DFT results

crystal & symmetry & system & theory & remark & result \\
\hline
anatase TiO$_{2}$(101) after fluorination to 10.3 F nm⁻² & - & ligand transfer F* + TiCl4 → Cl* + TiFCl3, which hands Cl to a top Ti atom (originally bonded to 4 O and 2 F), 1.16 nm² surface cell & transition-state theory on rev-vdW-DF2//r2SCAN+rVV10 & r2SCAN+rVV10 missed its lab check on barriers; a lower path may exist & log10 of the pseudo-first-order rate constant in s⁻¹ per free site, from the gas at 1 Torr and 150 °C -6.2; log10 of the pseudo-first-order rate constant in s⁻¹ per free site, from the gas at 1 Torr and 250 °C -4.9; log10 of the pseudo-first-order rate constant in s⁻¹ per free site, from the gas at 1 Torr and 350 °C -3.9; log10 of the surface reaction rate constant in s⁻¹ at 150 °C, from the adsorbed state 2.0; log10 of the surface reaction rate constant in s⁻¹ at 250 °C, from the adsorbed state 3.9; log10 of the surface reaction rate constant in s⁻¹ at 350 °C, from the adsorbed state 5.1 \\
InGaZnO$_{4}$ & P2/m & complex of the O self-interstitial and a Si-on-Ga substitution, Ga and Zn ordered in rows, charge 0, spin 1/2, about C1 symmetry, nucleus: O with 2 Ga at 1.82 to 2.11 Å and 2 Zn at 1.98 to 2.00 Å, 2.53 Å from the atom with the most spin & PBEsol on HSE06 geometries & this charge is never the stable one & a$_{iso}$(¹⁷O) -13.7 MHz; ¹⁷O axial hyperfine parameter b with A∥ = a + 2b -4.11 MHz; ¹⁷O quadrupolar coupling constant C$_{Q}$ -2.10 MHz; integrated spin magnetization in the atom's Voronoi volume 0.025 electrons \\
NH$_{2}$/H-terminated Si(100)-(2×1) (one of each per dimer, all NH$_{2}$ on the same side of the dimer row) & - & band of the Mo-N stretch of NH bonded to Mo and Si (mixed with the Si-N stretch of NH bonded to Mo and Si; one mode per cell) at the reacting site after the step N-H* + MoO2Cl2 → N-MoO2Cl* + HCl, cell area 1.2 nm² & GGA-PBEsol & the product may have lower forms & mean bond distance of the stretching bonds 1.899 angstrom \\
perovskite SrTiO$_{3}$:Zr (1 Zr_Ti per 4 f.u.) & - & epitaxial (110) film, -2% misfit strain, single-domain P1 phase, pseudocubic frame with a ≤ b, at 0 K and constant strain & DFT-LDA & the same calculation in r2SCAN+rVV10 missed its lab check; for one orientation of the dopants; seems to include a switch that may be irreversible; the cell is polar, so this may be a frozen ferroelectric's response; r2SCAN+rVV10 missed a lab check of how strain shifts anatase's soft mode; omits the quantum motion that keeps real SrTiO3 non-polar & out-of-plane induced polarization at 1 MV/cm (softer sense) 28.59 μC cm⁻²; out-of-plane energy storage density at 1 MV/cm (softer polarity) 3.00 J/cm³ \\
monoclinic HfO$_{2}$ & P2$_{1}$/c & Mo-on-Hf substitution, spin magnetic moments of 2 and 1 μB in charge states -2 and -3, respectively & DD-r2SCAN & one charge is never the lowest (negative U) & ΔQ in the one-dimensional configuration coordinate diagram (-2/-3) 4.89 amu^½ Å; largest atomic displacement between the -2 and -3 charge states 0.40 angstrom \\
the gas-phase dissociative electron attachment e⁻ + GeFI → GeI + F⁻ & - & - & r2SCAN-D4//ωB97X-D3(BJ) & not checked against measurements & thermodynamic threshold (T = 0 K) 1.99 eV \\
bare W(110) & - & reaction ZrCl4 → ZrCl3* + Cl* at a full inhibitor layer of (dimethylamino)trimethylsilane (bound by SiMe3(NMe2) → SiC5H14N* + ½ H2; 2.0 per nm²), 1.48 nm² cell & rev-vdW-DF2//r2SCAN+rVV10 & not checked against measurements; a higher saddle may lie on the way; an unconfirmed saddle; the inhibitors move aside, over an unknown barrier & apparent barrier (transition state vs. separated reactants) -1.23 eV; activation barrier relative to the adsorbed state 0.23 eV \\
β-phase Si$_{3}$N$_{4}$ (0001) surface with areal densities of 6.0 NH$_{2}$/nm² and 6.0 NH/nm² & - & band of the N-H stretch of weakly hydrogen-bonded NH bonded to two Si (one mode per cell) at the reacting site after the step N-H* + SiH2I2 → N-SiH2I* + HI, cell area 1.5 nm² & rev-vdW-DF2 & not checked against measurements; the product may have lower forms & IR intensity per cell with the field normal to the surface 14 km/mol \\
a-In-Zn-O (cation ratio In:Zn = 5:1) & - & O atom (bonded to 3 In and 1 Zn; 3.14 Å from the defect) at an O vacancy holding one H (charge +1; as H on metal; the missing O was bonded to 4 In; nearest metals In at 2.2 Å, In at 2.3 Å, In at 2.5 Å, In at 2.7 Å and Zn at 2.9 Å) & r²SCAN & not checked against measurements; a learned potential made the glass; without the cell's charged background, about 0.2 eV higher per unit of positive charge; with the core hole its sign may differ & initial-state O 1s core-level binding energy shift relative to the O average in the defect-free film 0.03 eV; initial-state ΔBE(O 1s) vs. the same atom without the defect 0.06 eV \\
Mo_6 cluster on monolayer WS$_{2}$ & - & lowest-energy structure found, unreacted with the surface & HSE06+D3(BJ)//r2SCAN+rVV10 & the same calculation in r2SCAN+rVV10 missed its lab check & energy per atom to break the cluster up completely into isolated adatoms on the surface 2.18 eV; E$_{b}$/n relative to isolated gas-phase atoms (positive = bound) 3.23 eV; reaction energy for dissociation into adsorbed fragments of 4 and 2 atoms 4.32 eV \\
ligand redistribution Nb(CH$_{3}$O)$_{5}$(g) + SiH$_{2}$Cl$_{2}$(g) → Nb(CH$_{3}$O)$_{4}$Cl(g) + SiH$_{2}$ClOCH$_{3}$(g) & - & - & r2SCAN-D4//ωB97X-D3(BJ) & not checked against measurements; a lower saddle may exist & TS enthalpy at 298 K relative to separated reactants (singlet pathway, step 1 of 2) -14.7 kJ mol⁻¹ \\
dissociation of SnH$_{3}$(NCO) into SnH$_{2}$(NCO) and H in the gas phase & - & - & r2SCAN-D4//ωB97X-D3(BJ) & not checked against measurements & bond dissociation energy D_0 3.02 eV \\